Computed values

Formula & Space group & Functional & Softest optical mode frequency at q = 0 (negative if unstable) [cm-1] \\
\hline
PdAuCuSn$_2$ & P3m1 & GGA-PBEsol & 22.11 \\
HfWVC$_3$ & P3m1 & PET-OMAD-S (machine-learned potential) & 101.1 \\